First-principles data

| compound | space group | system | method | result |
|---|---|---|---|---|
| Co2TiSi | Fm-3m | Si 2p core level, reference: silicon, in space group 227 | r2SCAN meta-GGA | E_B referred to the Fermi level 99.49 eV; core-level shift 0.70 eV; initial-state contribution to the core-level shift 0.76 eV; final-state screening contribution to the chemical shift -0.06 eV |
| Fe2P-type GePt2 | - | Pt 4f core level, reference: platinum, in space group 225 | r2SCAN meta-GGA | E_B referred to the Fermi level 71.66 eV; core-level shift 0.59 eV; initial-state contribution to the core-level shift -0.10 eV; final-state screening contribution to the chemical shift 0.69 eV |
| beta-PbO2 | P42/mnm | O 1s core level, reference: IrO2, in space group 136 | r2SCAN meta-GGA | E_B referred to the Fermi level 527.16 eV; core-level shift -2.84 eV; initial-state contribution to the core-level shift -3.01 eV; final-state screening contribution to the chemical shift 0.16 eV |
| CaNi2As2 | I4/mmm | Ca 2p core level, reference: calcium, in space group 225 | r2SCAN meta-GGA | E_B referred to the Fermi level 345.55 eV; core-level shift -0.65 eV; initial-state contribution to the core-level shift -1.15 eV; final-state screening contribution to the chemical shift 0.50 eV |
| Bi3Se4 | R-3m | Bi 4f core level, reference: bismuth, in space group 166 | r2SCAN meta-GGA | E_B referred to the Fermi level 157.94 eV; core-level shift 0.94 eV; initial-state contribution to the core-level shift 1.29 eV; final-state screening contribution to the chemical shift -0.36 eV |
| B2 ScAg | Pm-3m | Ag 3d core level, reference: silver, in space group 225 | r2SCAN meta-GGA | E_B referred to the Fermi level 368.71 eV; core-level shift 0.41 eV; initial-state contribution to the core-level shift 0.73 eV; final-state screening contribution to the chemical shift -0.32 eV |
| W3Mo | P4/mmm | W 4f core level, reference: tungsten, in space group 229 | r2SCAN meta-GGA | E_B referred to the Fermi level 31.36 eV; core-level shift -0.04 eV; initial-state contribution to the core-level shift -0.01 eV; final-state screening contribution to the chemical shift -0.03 eV |
| LaO8Rh4 | R-3m | O 1s core level, reference: IrO2, in space group 136 | r2SCAN meta-GGA | E_B referred to the Fermi level 529.30 eV; core-level shift -0.70 eV; initial-state contribution to the core-level shift -0.80 eV; final-state screening contribution to the chemical shift 0.11 eV |
| monoclinic barium iridate | C2/m | Ba 3d core level, reference: barium, in space group 229 | r2SCAN meta-GGA | E_B referred to the Fermi level 779.29 eV; core-level shift -1.21 eV; initial-state contribution to the core-level shift -2.60 eV; final-state screening contribution to the chemical shift 1.39 eV |
| alpha-SnO | P4/nmm | Sn 3d core level, reference: white tin, in space group 141 | r2SCAN meta-GGA | E_B referred to the Fermi level 486.04 eV; core-level shift 1.14 eV; initial-state contribution to the core-level shift 0.23 eV; final-state screening contribution to the chemical shift 0.91 eV |
| A15 V3As | Pm-3n | As 3d core level, reference: arsenic, in space group 166 | r2SCAN meta-GGA | E_B referred to the Fermi level 41.17 eV; core-level shift -0.53 eV; initial-state contribution to the core-level shift -0.56 eV; final-state screening contribution to the chemical shift 0.03 eV |
| PdY | Cmcm | Pd 3d5/2 core level | HSE06 hybrid DFT | E_B referred to the Fermi level 334.43 eV |
| AsFe8 | I4/mmm | Fe 2p core level, reference: LaFePO, in space group 129 | r2SCAN meta-GGA | E_B referred to the Fermi level 707.19 eV; core-level shift 0.39 eV; initial-state contribution to the core-level shift 0.20 eV; final-state screening contribution to the chemical shift 0.18 eV |
| Nb3Ir | Pm-3n | Ir 4f7/2 core level | HSE06 hybrid DFT | E_B referred to the Fermi level 59.98 eV |
| Ga4As3N | P-43m | Ga 2p core level, reference: gallium, in space group 64 | r2SCAN meta-GGA | E_B referred to the Fermi level 1116.55 eV; core-level shift 0.15 eV; initial-state contribution to the core-level shift -0.29 eV; final-state screening contribution to the chemical shift 0.44 eV |
| Cu2Ge2Y | I4/mmm | Ge 3d core level, reference: germanium, in space group 227 | r2SCAN meta-GGA | E_B referred to the Fermi level 28.79 eV; core-level shift -0.57 eV; initial-state contribution to the core-level shift -0.27 eV; final-state screening contribution to the chemical shift -0.30 eV |